Calculated properties

Formula	Case	Method	Remark	0 K thermochemical limit for the reaction [eV]
gas-phase DI channel e⁻ + GeHI$_2$ → 2e⁻ + GeHI⁺ + I	-	CCSD(T)//ωB97X-D3(BJ)	not checked against measurements	10.28
gas-phase NH$_3$⁺ formation via e⁻ + YCl$_3$(NH$_3$) → YCl$_3$ + NH$_3$⁺ + 2e⁻	-	ωB97M-V//ωB97X-D3(BJ)	not checked against measurements	11.58
the gas-phase dissociative electron attachment e⁻ + MoCl5(NH2) → MoCl4(NH2)⁻ + Cl	-	B2GP-PLYP-D3(BJ)//ωB97X-D3(BJ)	not checked against measurements	-2.11
the gas-phase dissociative electron attachment e⁻ + NOI → NI⁻ (as loosely held pieces) + O	-	CCSD(T)//ωB97X-D3(BJ)	not checked against measurements; a large triples correction	3.95
gas-phase dissociative electron attachment e⁻ + Si(CH2SiMe3)F3 → SiF3⁻ + CH2SiMe3	-	B2GP-PLYP-D3(BJ)//ωB97X-D3(BJ)	not checked against measurements	2.05
F⁻ loss from gaseous TiF$_4$(py) upon electron attachment to leave TiF$_3$(py)	py: pyridine	r2SCAN-D4//ωB97X-D3(BJ)	not checked against measurements	2.34
gas-phase dissociative ionization e⁻ + nOctSH → CH3CH2CH2CH2CH2CH2CH2CH2S + H⁺ + 2 e⁻	parent molecule: 1-octanethiol	ωB97M-V//ωB97X-D3(BJ)	not checked against measurements	17.12
gas-phase dissociative electron attachment e⁻ + HfCp2 → HfCp + Cp⁻	-	PBE0-D3(BJ)//ωB97X-D3(BJ)	not checked against measurements; a ground state's spin is unsure	2.91
the gas-phase dissociative ionization e⁻ + Mo(CO)2(NH3) → Mo(CO)2 + NH3⁺ + 2 e⁻	-	r2SCAN-D4//ωB97X-D3(BJ)	not checked against measurements; a ground state's spin is unsure	11.14
the gas-phase ion-pair formation e⁻ + SeHI → SeI⁺ + H⁻ + e⁻	-	ωB97M-V//ωB97X-D3(BJ)	not checked against measurements	11.00
electron-attachment-induced cleavage of vapor-phase GeF$_2$Br into neutral GeF$_2$ and the atomic bromine anion	-	r2SCAN-D4//ωB97X-D3(BJ)	not checked against measurements	-1.97
the gas-phase dissociative ionization e⁻ + InClI2 → InI2⁺ + Cl + 2 e⁻	-	CCSD(T)//ωB97X-D3(BJ)	not checked against measurements	10.98